Calculated properties

- cubic AlAs (aluminum arsenide) in #216, Al-site Fe in the core of the 90° Al-core Shockley partial, Burgers vector 1/6⟨112⟩, line along ⟨110⟩, glide plane (111), core structure: glide set, with the double-period reconstruction, one defect per 16.1 Å of line: HSE06 on r2SCAN geometries (remark: the same calculation in r2SCAN missed its lab check in Si; includes the potential of a charged line, which depends on the cell) binding energy to the dislocation (positive if they attract, Fermi level at mid-gap, charge +1 at the core and -1 in the bulk) 0.75 eV, binding energy to the dislocation (positive if they attract, charge -1) 0.06 eV
- Si in Fd-3m, Zr on Si's site at the 90° Shockley partial, Burgers vector 1/6⟨112⟩, line along ⟨110⟩, glide plane (111), core structure: glide set, with the single-period reconstruction, one defect per 15.4 Å of line: HSE06 on r2SCAN geometries (remark: the same calculation in r2SCAN missed its lab check) binding energy to the dislocation (positive if they attract, charge 0) 2.05 eV
- hexagonal SiC (silicon carbide) in #186, interstitial Li at the core of the basal 30° Shockley partial dislocation with Si core atoms, 4H polytype, Burgers vector 1/3⟨1-100⟩, line along ⟨11-20⟩, glide plane (0001), core structure: glide set, with its core atoms paired along the line, one defect per 12.3 Å of line: DFT (r2SCAN) (remark: this method missed its lab check in Si) binding energy to the dislocation (positive if they attract, charge +1) 0.86 eV
- cubic Ge (germanium) in #227, Ni_Ge at the 90° Shockley partial, Burgers vector 1/6⟨112⟩, line along ⟨110⟩, glide plane (111), core structure: glide set, with the single-period reconstruction, one defect per 16.1 Å of line: DFT (r2SCAN) (remark: this method missed its lab check in Si; the clean core has a lower form, which was corrected for) binding energy to the dislocation (positive if they attract, charge -1) 1.06 eV, binding energy to the dislocation (positive if they attract, charge 0) 1.09 eV
- cubic GaP (gallium phosphide) in #216, Zn interstitial at the Ga-core 30° Shockley partial dislocation, Burgers vector 1/6⟨112⟩, line along ⟨110⟩, glide plane (111), core structure: glide set, with its core atoms paired along the line, one defect per 15.4 Å of line: DFT (r2SCAN) (remark: this method missed its lab check in Si) binding energy to the dislocation (positive if they attract, Fermi level at mid-gap, charge 0 at the core and +2 in the bulk) 1.59 eV, binding energy to the dislocation (positive if they attract, charge +2) 1.38 eV, binding energy to the dislocation (positive if they attract, charge +1) 1.39 eV, binding energy to the dislocation (positive if they attract, charge 0) 1.65 eV
- cubic GaAs (gallium arsenide) in #216, B-on-Ga substitution at the As-core perfect 60° dislocation, Burgers vector 1/2⟨110⟩, line along ⟨110⟩, glide plane (111), core structure: glide set, with a 5/7 ring and a single period, one defect per 16.0 Å of line: HSE06 on r2SCAN geometries (remark: the same calculation in r2SCAN missed its lab check in Si) binding energy to the dislocation (positive if they attract, charge 0) 0.65 eV
- hexagonal GaN (gallium nitride) in #186, Ga-site Cd at an a-type TED, Burgers vector 1/3⟨11-20⟩, line along [0001], glide plane (1-100), core structure: 5/7 ring, one defect per 10.4 Å of line: dielectric-dependent r2SCAN hybrid on r2SCAN geometries (remark: the same calculation in r2SCAN missed its lab check in Si) binding energy to the dislocation (positive if they attract, Fermi level 51% of the way up the gap, charge 0 at the core and -1 in the bulk) 1.62 eV
- InP in F-43m, interstitial Cu at the In core of the 30° Shockley partial, Burgers vector 1/6⟨112⟩, line along ⟨110⟩, glide plane (111), core structure: glide set, with its core atoms paired along the line, one defect per 16.7 Å of line: dielectric-dependent r2SCAN hybrid on r2SCAN geometries (remark: the same calculation in r2SCAN missed its lab check in Si; includes the potential of a charged line, which depends on the cell) binding energy to the dislocation (positive if they attract, charge +1) 0.43 eV
- cubic Mo (molybdenum) in #229, interstitial hydrogen atom at a ⟨100⟩-type edge dislocation, Burgers vector ⟨100⟩, line along ⟨011⟩, glide plane (011), one defect per 8.9 Å of line: r2SCAN on PBEsol geometries (remark: this method missed its lab check in other metals) binding energy to the dislocation (positive if they attract) 1.14 eV
- hexagonal AlN (aluminum nitride) in #186, Al-site Sc at an a-type TED, Burgers vector 1/3⟨11-20⟩, line along [0001], glide plane (1-100), core structure: 4 ring, one defect per 10.0 Å of line: HSE06 on r2SCAN geometries (remark: the same calculation in r2SCAN missed its lab check in Si; the clean core has a lower form, which was corrected for) binding energy to the dislocation (positive if they attract, Fermi level 0.5 eV above the valence band) 2.33 eV, binding energy to the dislocation (positive if they attract, Fermi level 3.72 eV above the valence band) 2.33 eV
- hexagonal ZnO (zinc oxide) in #186, V_O at an (a+c)-type threading dislocation, Burgers vector 1/3⟨11-23⟩, line along [0001], glide plane (1-100), lowest core structure found, one defect per 10.4 Å of line: HSE06 on r2SCAN geometries (remark: the same calculation in r2SCAN missed its lab check in Si; may not be converged with the cell's size) binding energy to the dislocation (positive if they attract, charge +2) 2.02 eV, binding energy to the dislocation (positive if they attract, charge 0) 0.90 eV